Q: What does r²SCAN give for SrZnMnSe3 in Cmcm?
A: The formation enthalpy is -1.30 eV per atom.

Q: What does r²SCAN+rVV10 shifted to the HSE06 gap give for CsTl2SrCl5 in Immm?
A: The energy at which direct absorption first reaches 1 per micrometre is 5.12 eV, the computed absorption onset energy minus bandgap is 0.03 eV, the energy at which direct absorption first reaches 10 per micrometre is 5.35 eV, the α at 589 nm (direct transitions only) is 0.00 per μm and the ideal solar cell efficiency for a 0.5 μm thick absorber with direct absorption only is 0.0 %.

Task: estimate the r²SCAN result for Pr3Ni13B2 in P6/mmm.
Answer: zz component of the B electric-field-gradient tensor in its principal axis system -0.50 ×10²¹ V/m², electric field gradient asymmetry η at the boron nucleus 0.00, abs(CQ) for B 0.486 MHz and highest zero-field quadrupole resonance frequency of the B nuclei 0.243 MHz

Q: What does r²SCAN give for Gd7LuO12 in I2_12_12_1?
A: The zz component of the Lu electric-field-gradient tensor in its principal axis system is -10.3 ×10²¹ V/m², the electric field gradient asymmetry η at the lutetium nucleus is 0.03, the abs(CQ) for Lu is 872 MHz and the highest zero-field quadrupole resonance frequency of the Lu nuclei is 187 MHz.

Q: What does r²SCAN+rVV10 give for Sr2AuAs in Amm2?
A: The plasma energy is 0.38 eV, the rms band velocity at the Fermi level is 1.81 ×10⁵ m/s, the ρ0λ product is 686 ×10⁻¹⁶ Ω m², the minimum unscreened plasma frequency is 0.20 eV, the maximum plasma energy ħω_p is 0.59 eV and the ρλ product along the best axis is 319 ×10⁻¹⁶ Ω m².

Task: estimate the r²SCAN result for Hf4Co in I4/m.
Answer: formation enthalpy -0.09 eV per atom

Q: What does r²SCAN give for BaPtAu11 in C2/m?
A: The Fermi-level DOS including spin-orbit effects is 0.28 per eV per atom.

Q: What does r²SCAN give for ordered Sr0.5Ca0.5PdAs in P-3m1?
A: The shear modulus G is 30.5 GPa, the tensile modulus is 80.3 GPa, the Poisson ratio is 0.32, the calculated density is 6.02 g/cm^3, the bulk modulus B is 67.4 GPa and the elastic anisotropy (universal index) is 0.49.

Task: estimate the r²SCAN result for Sr2Cu2TeSF2 in P4mm.
Answer: band gap pressure coefficient 68.7 meV/GPa, computed band gap volume deformation potential -4.42 eV, computed direct-gap volume deformation potential aV -4.42 eV and bulk modulus B 64.4 GPa

Task: estimate the r²SCAN result for Ti4TaZn5 in P4/mmm.
Answer: mean Bader charge on titanium atoms 1.02 e, mean Bader charge on tantalum atoms 0.53 e and mean Bader charge on zinc atoms -0.92 e

Q: What does r²SCAN give for CsCu2F7 in C2/c?
A: The formation enthalpy is -1.92 eV per atom.

Task: estimate the r²SCAN result for o-triiron boride.
Answer: cell volume per atom 9.9 Å3/atom

Q: What does r²SCAN+rVV10 give for RbNaIrBr6 in P312?
A: The cell volume per atom is 34.4 Å3/atom.

Task: estimate the r²SCAN+rVV10 result for ordered Cd0.5Zn0.5Te in Cm.
Answer: conduction-band effective mass 0.11 m₀

Task: estimate the r²SCAN result for Ca2Zn3Si in Fmmm.
Answer: σ_abs/V for a small spherical nanoparticle in water at λ = 400–700 nm 25 μm²/μm³ and σ_abs/V for a small spherical nanoparticle in water at λ = 700–1350 nm 5.6 μm²/μm³

Q: What does r²SCAN+rVV10 give for C14H24Cl2N4O10 in P-1?
A: The VB1–VB2 splitting is 0.06 eV.